{"compound": "(010)-oriented WVO₄ surface", "space_group": "Cmmm", "system": "13.7 Å thick film", "method": "GGA-PBE", "mean distance to the nearest neighbour [Å]": 1.951, "distance between the film's outermost nuclei [Å]": 13.15, "shortest distance between two atoms [Å]": 1.867}